First-principles data

LDA gives a substitutional Cu impurity at the Li site (13-fold site) in Li2Sb (No. 159) (substitution level 1/36) a calculated highest occupied to lowest unoccupied eigenvalue gap of 0.000 eV.
HSE06 predicts that Cl substituting for Se (site 2 of 2) in Cu2CdSnSSe3 (Cm) (1 in 12) has a calculated highest occupied to lowest unoccupied eigenvalue gap of 0.434 eV, a M_tot per cell of 1 μ_B and a largest on-site spin moment of 0.168 μ_B.
r²SCAN predicts that Ge substituting for Ga (site 2 of 2) in InGa4As2Sb3 (F222) (1 in 12) has a calculated highest occupied to lowest unoccupied eigenvalue gap of 0.000 eV.
PBEsol predicts that a substitutional Bi impurity at the Sn site (site 1 of 3) in ordered Sn0.1875Ge0.6875Si0.125 (No. 156) (substitution level 1/9) has a calculated highest occupied to lowest unoccupied eigenvalue gap of 0.000 eV.
HSE06 predicts that the neutral Gd vacancy (site 2 of 2) in V2Gd2O7 (No. 2) (44-atom supercell) (remark: not the ground state) has a calculated highest occupied to lowest unoccupied eigenvalue gap of 1.472 eV, a M_tot per cell of 54 μ_B and a largest on-site spin moment of 6.926 μ_B.
SCAN+rVV10 gives a substitutional Si impurity at the N site (site 1 of 5) in Al2Ga2BN5 (No. 44) (Si doping level: 20%) a calculated highest occupied to lowest unoccupied eigenvalue gap of 0.000 eV.
M05 predicts that the neutral Mg vacancy (site 2 of 2) in Y2Mg3Si3N8 (No. 6) (32-atom supercell) has a calculated highest occupied to lowest unoccupied eigenvalue gap of 2.099 eV, a M_tot per cell of 2 μ_B and a largest on-site spin moment of 0.636 μ_B.
SCAN0 gives N substituting for O in Cs2MoOBr5 (I4mm) (1 in 4) a calculated highest occupied to lowest unoccupied eigenvalue gap of 2.623 eV, a M_tot per cell of 3 μ_B and a largest on-site spin moment of 0.939 μ_B.
MS-PBEl gives a neutral native Sb interstitial in Ga3In4Sb7 (No. 146) (28-atom supercell) a calculated highest occupied to lowest unoccupied eigenvalue gap of 0.000 eV.
TASK gives a substitutional Lu impurity at the Mo site in layered hexagonal MoMgN2 (substitution level 1/8) a calculated highest occupied to lowest unoccupied eigenvalue gap of 0.000 eV.
HSE06 predicts that MgFeF4 (C2/c) has a calculated highest occupied to lowest unoccupied eigenvalue gap of 3.999 eV and a largest on-site spin moment of 3.601 μ_B.
TASK predicts that a substitutional Rh impurity at the Zn site (site 2 of 3) in 6H-ZnS (substitution level 1/18) has a calculated highest occupied to lowest unoccupied eigenvalue gap of 1.074 eV.
LDA gives a substitutional In impurity at the Cd site (site 2 of 3) in ordered Zn0.5Cd0.5Te (No. 156) (In doping level: 16.7%) a calculated highest occupied to lowest unoccupied eigenvalue gap of 0.000 eV.
LDA predicts that Ga3In4P6As (No. 160) has a calculated highest occupied to lowest unoccupied eigenvalue gap of 0.112 eV.
PBEsol gives a substitutional P impurity at the O site (next to 6 Ba) in NiBa3O4 (No. 167) (substitution level 1/16) a calculated highest occupied to lowest unoccupied eigenvalue gap of 0.000 eV.
PBEsol gives Sn2Pb3MgSe6 (No. 156) a calculated highest occupied to lowest unoccupied eigenvalue gap of 0.000 eV.
r2SCAN+D4 predicts that a neutral F interstitial in In4As3Sb (Pmm2) (32-atom cell) has a calculated highest occupied to lowest unoccupied eigenvalue gap of 0.000 eV.
optB88-vdW predicts that ordered GaP0.5As0.25Sb0.25 (No. 6) has a calculated highest occupied to lowest unoccupied eigenvalue gap of 0.107 eV.
PBEsol predicts that a substitutional Pb impurity at the W site (4-fold site) in W3La2O12 (No. 15) (substitution level 1/6) has a calculated highest occupied to lowest unoccupied eigenvalue gap of 0.883 eV.
PBEsol gives a substitutional Ga impurity at the Al site (site 1 of 2) in Al2InBP4 (No. 160) (substitution level 1/8) a calculated highest occupied to lowest unoccupied eigenvalue gap of 0.085 eV.
r²SCAN predicts that P substituting for N in La2PtN2 (I4/mmm) (1 in 10) has a calculated highest occupied to lowest unoccupied eigenvalue gap of 0.000 eV.
SOGGA predicts that Ba2CaCr2O6 (I4/mmm) has a calculated highest occupied to lowest unoccupied eigenvalue gap of 0.000 eV.
optB88-vdW gives Al5Ga3N7P (No. 156) a calculated highest occupied to lowest unoccupied eigenvalue gap of 0.000 eV.
PBEsol gives Na at a substitutional site in Si (No. 206) (substitution level 1/64) a calculated highest occupied to lowest unoccupied eigenvalue gap of 0.000 eV.